First-principles data

Formula; Space group; Theory; Remark; Formation energy [eV per atom]
Al6As3In2N5; P3m1; PET-OMAD-S (machine-learned potential); -; -0.57
Co4LaSn2Y2; C2/m; SevenNet-l3i5 (machine-learned potential); -; -0.41
Au5Pt; P2/m; r²SCAN; doubtful: it includes the strain energy of another functional's geometry; 0.02
YRu; R-3m; r²SCAN+D3(BJ)-ATM; -; 0.06
As2CsMg3SbZn; Pmm2; r²SCAN; -; -0.64
Al2CNTi4; P-31m; PET-OMat-S (machine-learned potential); -; -0.98
N4SrTi2Zn; P4mm; WC; doubtful: it includes the strain energy of another functional's geometry; -1.28
C3Se8; P-1; rVV10; -; 0.38
AgAl2Cu2Pt3; Pmmm; GGA-PBEsol; -; -0.55
AgAu2Cu2Sn2; C2/m; HSE; doubtful: it includes the strain energy of another functional's geometry; 0.01
Ba5Mn5O13; P4/m; HSE; doubtful: it includes the strain energy of another functional's geometry; -2.29
HgPbSe2; P3m1; r²SCAN; -; -0.42
Pt2Te; P63/mmc; r²SCAN; -; -0.19
Cu4Sn2Sr; I4/mcm; PBEsol+D3; doubtful: it includes the strain energy of another functional's geometry; -0.23
AsInPSb; R3m; r²SCAN; doubtful: it includes the strain energy of another functional's geometry; 0.05
CaPb4Se3Te2; Cm; PET-OMat-S (machine-learned potential); -; -0.76